triclinic Ir15La16O48Tb (P-1, no. 2)
functional: r²SCAN
remark: 4f moments left out
magnetization M: 0.00 μ_B/atom

orthorhombic CsGaHfSi9Te2Ti4Zr (Pmmm, no. 47)
functional: r2SCAN+rVV10
Wulff-averaged surface energy: 0.58 J m-2
area fraction of the dominant facet family in the Wulff shape: 74 %
flatness of the minimum-surface-energy crystal shape: 5.36
elongation of the equilibrium crystal shape: 1
equilibrium morphology sphericity: 0.59
nanoparticle formation energy (size 5 nm): -0.559 eV atom⁻¹

orthorhombic Cu2RbS4V (Ama2, no. 40)
functional: r²SCAN
mass density: 3.54 g cm⁻³
formation energy ΔE_cp relative to the most competing phases: -19 meV per atom
cohesive energy (E_coh): 4.10 eV atom⁻¹

tetragonal Be2InN4P (I-42m, no. 121)
functional: r2SCAN+rVV10
mass density: 4.90 g cm⁻³
formation energy ΔE_cp relative to the most competing phases: 67 meV per atom
cohesive energy (E_coh): 5.04 eV atom⁻¹

Ga2AlS4 (R-3m)
functional: r2SCAN+rVV10
formation energy ΔE_cp relative to the most competing phases: 21 meV per atom

La3Si6N11 (P4bm)
functional: r2SCAN+U ΔSCF, scaled to measurement
est. first 4f-to-5d transition energy of Ce(III) in absorption: 2.77 eV

rhombohedral B6Hf2Lu (11-23) surface (R-3m, no. 166)
functional: r²SCAN
E_vac − E_F: 3.98 eV

trigonal Mn3O25P6Si2 (P-31c, no. 163)
functional: r2SCAN+U
K_0: 74 GPa

orthorhombic Be11CrSe12 (Fdd2, no. 43)
functional: r2SCANh
remark: the magnetic order is undecided
magnetization M: 0.17 μ_B/atom

orthorhombic AuPt7Zr2 (Amm2, no. 38)
functional: GGA-PBEsol
mass density: 18.14 g cm⁻³
electronic density of states at the Fermi level N(E_F): 0.27 per eV per atom

tetragonal scheelite bismuth vanadate
functional: r2SCAN+rVV10
magnetization M: 0.00 μ_B/atom

Co2Zr25Br48 (R3m)
functional: r2SCAN+rVV10
atomic volume: 24.7 Å3/atom

La5InSe4 (I4/m)
functional: r2SCAN+rVV10
mass density: 6.31 g cm⁻³
formation energy ΔE_cp relative to the most competing phases: 25 meV per atom
cohesive energy (E_coh): 5.37 eV atom⁻¹
electronic density of states at the Fermi level N(E_F): 0.42 per eV per atom

orthorhombic C2V3 (Cmcm, no. 63), dilute limit of Cu doping
functional: GGA-PBEsol
enthalpy of solution of Cu: 1.59 eV
heat of solution of copper at its solubility limit: 1.59 eV
relaxation volume of the Cu solute: 8.4 Å³
change in heat of solution ΔH_sol on going from the elemental reference to saturation: 0.00 eV

monoclinic CdF2·H2O (P21, no. 4)
functional: r2SCAN+rVV10
elastic shear modulus: 18 GPa
Young's modulus (Y): 48 GPa

triclinic B8Nb4O24Rb2Sn (P1, no. 1)
functional: r²SCAN
atomic volume: 13.9 Å3/atom

hexagonal AuCuGa2O4 (P-6m2, no. 187)
functional: HSE
theoretical lowest direct bandgap: 2.90 eV
bandgap calculated with spin–orbit coupling (SOC): 1.38 eV

InPO4 (Imma)
functional: the study of doping limits (r2SCAN+rVV10, against HSE06's band edges)
Fermi-level limit for hole doping, measured upward from the top of the valence band: 1.27 eV

Ta28HgTe4Se4 (P4mm)
functional: r2SCAN+rVV10
K_0: 51 GPa

tetragonal AlFO3Ti (P42/m, no. 84)
functional: r²SCAN
Wulff-averaged surface energy: 0.91 J m-2
area fraction of the dominant facet family in the Wulff shape: 64 %
flatness of the minimum-surface-energy crystal shape: 1
elongation of the equilibrium crystal shape: 1.67
equilibrium morphology sphericity: 0.87
nanoparticle formation energy (size 5 nm): -3.303 eV atom⁻¹

TlIn18Sb5S36 (Pm), (011) surface
functional: r²SCAN
γ_surf: 0.25 J m-2

HfZr3O8 (I-42m)
functional: r²SCAN
K_0: 190 GPa

rhombohedral C2LiO2TaZr2 (0001) surface (R-3m, no. 166)
functional: r²SCAN
E_vac − E_F: 1.21 eV

KHg2AlO4 (P2/c)
functional: r²SCAN
E_form: -1.53 eV atom⁻¹

tetragonal Cd2S4Si (I-42m, no. 121)
functional: HSE
theoretical VBM–CBM gap: 3.29 eV

trigonal ordered CuIn0.5Ga0.5O2 (P-3m1, no. 164)
functional: HSE
theoretical VBM–CBM gap: 1.87 eV

CsTaMoSe2S2 (Pmm2)
functional: r2SCAN+rVV10
mass density: 6.10 g cm⁻³
formation energy ΔE_cp relative to the most competing phases: -6 meV per atom
cohesive energy (E_coh): 5.00 eV atom⁻¹

tetragonal Ca2O5SiSr (I4/mcm, no. 140)
functional: r²SCAN
atomic volume: 12.7 Å3/atom

rhombohedral ordered Cs0.5K0.5Si (R3, no. 146)
functional: HSE
theoretical lowest direct bandgap: 1.81 eV

CrB4 (Pnnm)
functional: r²SCAN
mass density: 4.34 g cm⁻³
formation energy ΔE_cp relative to the most competing phases: -61 meV per atom
cohesive energy (E_coh): 5.92 eV atom⁻¹
electronic density of states at the Fermi level N(E_F): 0.07 per eV per atom
experimental value: density 4.25 g/cm³ (theoretical density)

zincblende boron phosphide, anion: P
functional: r2SCAN+rVV10
ΔE_hydrolysis (to PH3): -0.91 eV per H₂O

Al3SbTe3 (Pmm2)
functional: r2SCAN+D4
K_0: 35 GPa